formula & symmetry & case & functional & remark & result & measured \\
\hline
Ba$_2$LaS$_3$ & P-3m1, No. 164 & - & PBEsol & without LO-TO splitting & top zone-centre optical mode 234 cm⁻¹ & - \\
Cs2NaInCl4 & P2/m & - & TASK & - & harmonic average of the effective mass of holes over crystal directions 1.576 m₀ & - \\
CaCuMg & I4mm, No. 107 & - & PET-OMat-S (machine-learned potential) & - & lowest Γ-point phonon frequency excluding acoustic modes (imaginary reported as negative) 129.0 cm⁻¹ & - \\
AgInSe2 & R-3m & +1.5% biaxial strain in the (11-20) plane & r2SCAN+D4 & - & calculated bandgap 0.00 eV & unstrained AgInSe2 (chalcopyrite, I-42d): band gap 1.24 eV \\